Computed values

Compound, Space group, System, Functional, Change in relaxation volume upon pair formation [Å³], Largest shift in position of any host atom [angstrom], Bader charge on F [e], Shortest F-Cu interatomic distance [angstrom], Distance of the fluorine atom from its nominal lattice position [angstrom], Bader charge on N [e]
Cu, "Fm-3m, #225", "F_Cu + N_i defect complex, 108-site cell, 3.21 Å separation, no common host neighbours, N with 6 Cu neighbours", r2SCAN, -0.4, 0.18, -0.75, 2.26, 0.39, -1.21